First-principles data

DFT-HSE06 run on α-Al2O3 [R-3c], Hf on Al's site next to Zn on Al's site, charge +1, spin 1/2, about C1 symmetry, nucleus: O with 3 Al at 1.82 to 1.94 Å and 1 Zn at 1.92 Å, 3.09 Å from the atom with the most spin (remark: HSE06, which gave the structure, may spread the hole too far) finished: isotropic part of the ¹⁷O hyperfine tensor = -6.39 MHz, anisotropic part b of the ¹⁷O hyperfine interaction (A∥ = a_iso + 2b) = -11.7 MHz, eQV_zz/h at the ¹⁷O nucleus = 2.73 MHz, quadrupole asymmetry parameter = 0.65, atomic spin population (Voronoi partitioning) = 0.066 electrons, Ns↑ − Ns↓ in the atom's PAW sphere = 0.001 electrons
PBEsol on HSE06 geometries run on monoclinic HfO2, defect pair of Sc incorporated on the Hf sublattice and a missing O atom, charge +2, spin 1/2, on the O site with 3 Hf at a mean 2.08 Å, about C1 symmetry, nucleus: O with 2 Hf at 2.04 to 2.16 Å and 1 Sc at 2.10 Å, 2.53 Å from the atom with the most spin finished: isotropic part of the ¹⁷O hyperfine tensor = -14.7 MHz, anisotropic part b of the ¹⁷O hyperfine interaction (A∥ = a_iso + 2b) = -24.0 MHz, eQV_zz/h at the ¹⁷O nucleus = 1.94 MHz, atomic spin population (Voronoi partitioning) = 0.155 electrons
DD-PBE0 on HSE06 geometries run on monoclinic ZrO2 [P2_1/c], Pt incorporated on the Zr sublattice, charge +2, spin 1, about C1 symmetry, nucleus: O with 1 Pt at 1.95 Å and 3 Zr at 2.27 to 2.65 Å, 3.02 Å from the atom with the most spin (remark: a lower, rearranged state exists) finished: isotropic part of the ¹⁷O hyperfine tensor = -10.6 MHz, anisotropic part b of the ¹⁷O hyperfine interaction (A∥ = a_iso + 2b) = -21.1 MHz, eQV_zz/h at the ¹⁷O nucleus = 6.59 MHz, atomic spin population (Voronoi partitioning) = 0.267 electrons